Computed values

monoclinic hafnium dioxide in P21/c, Na_Hf, M_tot = 1 μ_B at q = 0, M_tot = 0 μ_B at q = -1, metastable state at q = -1 / HSE06 / configuration-coordinate difference ΔQ between the q = 0 and q = -1 equilibrium geometries: 5.06 amu^½ Å / ΔR_max between charge states 0 and -1: 0.70 Å
gallium mononitride (GaN), Hg_Ga, spin magnetic moments of 1 and 0 μB in charge states 0 and -1, respectively / DD-r²SCAN / configuration-coordinate difference ΔQ between the q = 0 and q = -1 equilibrium geometries: 2.07 amu^½ Å / ΔR_max between charge states 0 and -1: 0.12 Å
alpha-quartz silicon(IV) oxide, Cu_Si, spin magnetic moments of 3 and 2 μB in charge states 0 and -1, respectively / r2SCAN / configuration-coordinate difference ΔQ between the q = 0 and q = -1 equilibrium geometries: 2.88 amu^½ Å / ΔR_max between charge states 0 and -1: 0.21 Å
4H-carborundum in P63mc, N_i, M_tot = 1 μ_B at q = 0, M_tot = 0 μ_B at q = -1, metastable state at q = 0 / r2SCAN / configuration-coordinate difference ΔQ between the q = 0 and q = -1 equilibrium geometries: 4.14 amu^½ Å / ΔR_max between charge states 0 and -1: 0.51 Å